First-principles data

Crystal  Space group  System  Method  Remark  Result
zinc blende indium(III) phosphide  -  Ge_P defect, charge 0, spin 1/2, about C1 symmetry, nucleus: Ge with 4 In at 2.57 to 2.70 Å, part of the defect and with the most spin  PBEsol on HSE06 geometries  sensitive to the k-mesh  spin-up minus spin-down electron count in the atom's Voronoi cell 0.196 electrons
baddeleyite-type hafnia  -  (S_O + Ca_Hf) complex, charge -1, spin 1/2, on the O site with 3 Hf at a mean 2.08 Å, about C1 symmetry, nucleus: Hf with 6 O at 2.03 to 2.20 Å and 1 S at 2.47 Å, 2.47 Å from the atom with the most spin  PBEsol on HSE06 geometries  this charge is never the stable one  spin-up minus spin-down electron count in the atom's Voronoi cell 0.003 electrons
monoclinic zirconium dioxide  -  (Cl_O + Al_Zr) complex, charge -1, spin 1/2, on the O site with 3 Zr at a mean 2.09 Å, about C1 symmetry, nucleus: Zr with 7 O at 2.03 to 2.33 Å, 3.96 Å from the atom with the most spin  r²SCAN on HSE06 geometries  -  spin-up minus spin-down electron count in the atom's Voronoi cell 0.029 electrons
4H-silicon carbide  -  (Ga_Si + Be_Si) complex, 4H polytype, charge 0, spin 1/2, on the hexagonal site of Si and the hexagonal site of Si, about C1 symmetry, nucleus: C with 1 Be at 1.83 Å, 2 Si at 1.84 to 1.86 Å and 1 Ga at 2.09 Å, 3.1 Å from the atom with the most spin  r²SCAN on HSE06 geometries  not fully relaxed; probably depends on the cell's size  spin-up minus spin-down electron count in the atom's Voronoi cell 0.064 electrons
carbon  Fd-3m, #227  (Va_C + Mg_C) complex, charge -2, spin 1, about D3d symmetry, nucleus: C with 4 C at 1.50 to 1.55 Å, 1.5 Å from the atom with the most spin, mean of 12 alike  r²SCAN on HSE06 geometries  -  spin-up minus spin-down electron count in the atom's Voronoi cell 0.004 electrons
quartz (silicon dioxide)  P3221, #154  (K_i + Ga_Si) complex, charge +1, spin 1/2, about C1 symmetry, nucleus: Si with 4 O at 1.59 to 1.69 Å, 1.69 Å from the atom with the most spin  PBEsol on HSE06 geometries  HSE06, which gave the structure, may spread the hole too far  spin-up minus spin-down electron count in the atom's Voronoi cell -0.006 electrons
diamond cubic Si  Fd-3m  Bi on Si's site next to a vacancy of Si, charge +1, spin 1, about Cs symmetry, nucleus: Si with 3 Si at 2.34 to 2.36 Å and 1 Bi at 2.74 Å, 4.5 Å from the atom with the most spin, mean of 2 alike  DD-PBE0 on HSE06 geometries  the ground state is unsure  spin-up minus spin-down electron count in the atom's Voronoi cell 0.110 electrons
HfZrO4  Pc  Ti on Hf's site next to interstitial H, polar orthorhombic phase, Hf and Zr in alternate (001) planes, charge -2, spin 1/2, about C1 symmetry, nucleus: Ti with 7 O at 2.05 to 2.51 Å, part of the defect and with the most spin  PBEsol on HSE06 geometries  -  spin-up minus spin-down electron count in the atom's Voronoi cell 0.850 electrons
germanium-I  -  (F_i + Va_Ge) complex, at the measured lattice, charge 0, spin 1/2, about Cs symmetry, nucleus: Ge with 4 Ge at 2.44 to 2.47 Å, 6.08 Å from the atom with the most spin, mean of 2 alike  DD-PBE0 on HSE06 geometries  sensitive to the k-mesh  spin-up minus spin-down electron count in the atom's Voronoi cell 0.016 electrons
wurtzite gallium(III) nitride  -  (Zn_Ga + Fe_Ga) complex, charge -1, spin 5/2, about Cs symmetry, nucleus: Fe with 4 N at 1.92 to 1.98 Å, part of the defect and with the most spin  HSE06  -  spin-up minus spin-down electron count in the atom's Voronoi cell 4.122 electrons; integrated s spin density inside the atomic PAW sphere 0.017 electrons; local p-channel spin population (PAW-sphere projection) 0.091 electrons; d-projected spin magnetization within the atom's PAW sphere 3.923 electrons
zircon-type hafnium orthosilicate  -  (Va_O + La_Hf) complex, charge -2, spin 1/2, about Cs symmetry, nucleus: Hf with 7 O at 2.10 to 2.28 Å, with the most spin  PBEsol on HSE06 geometries  -  spin-up minus spin-down electron count in the atom's Voronoi cell 0.336 electrons
zinc blende SiGe  -  vanadium replacing silicon, an ordered alloy, charge -1, spin 1, about Td symmetry, nucleus: Si with 4 Ge at 2.39 to 2.41 Å, 3.94 Å from the atom with the most spin, mean of 12 alike  HSE06  -  spin-up minus spin-down electron count in the atom's Voronoi cell -0.001 electrons; integrated s spin density inside the atomic PAW sphere 0.002 electrons; local p-channel spin population (PAW-sphere projection) 0.001 electrons; d-projected spin magnetization within the atom's PAW sphere -0.001 electrons